Formula & Symmetry & Case & Theory & Remark & Result \\
\hline
monoclinic HfO2 & P21/c & Zr on Hf's site next to interstitial Cu, charge +2, spin 1/2, about C1 symmetry, nucleus: O with 1 Cu at 1.91 Å and 3 Hf at 2.15 to 2.21 Å, 1.91 Å from the atom with the most spin & PBEsol on HSE06 geometries & - & isotropic ¹⁷O hyperfine constant A$_{iso}$ -33.6 MHz; anisotropic ¹⁷O hyperfine coupling constant b (A∥ = a + 2b) -18.7 MHz; ¹⁷O quadrupole coupling constant -3.66 MHz; spin density integrated over the atom's Voronoi cell 0.112 electrons \\
bare (111)-oriented bixbyite In$_{2}$O$_{3}$ surface & - & etch step *InF2 + HF(g) → *InF2-F + H (on 1 O), where F is shared with In and In (HF splitting its H-F bond; once the site has reacted with 2 HF), 1.78 nm² cell & RPBE//r2SCAN+rVV10 & not checked against measurements; an adsorbed atom ends beneath the surface; other bonds change too & energy of the same dissociation from the separated reactants to its lowest product found, which may be bonded otherwise than in the equation -0.10 eV \\
single Si atom interacting with a perfect free-standing monolayer of 1H-WSe$_{2}$ & - & - & rev-vdW-DF2 on r2SCAN+rVV10 geometries & r2SCAN+rVV10 missed the one such barrier measured; bonds of the sheet break open; new bonds form within the sheet; partly strain, at r2SCAN+rVV10's lattice constant & transition-state energy E$_{TS}$ for penetration (isolated-atom reference) 0.22 eV \\
GaF3(01-12) at its fivefold site & - & reaction Ga* + F* + iPrOH(g) → Ga(OiPr)* + HF(g) at a top Ga atom (originally bonded to 5 F), 2.01 nm² cell & RPBE//r2SCAN+rVV10 & not checked against measurements & ΔE$_{uptake}$ of the ligand 0.47 eV \\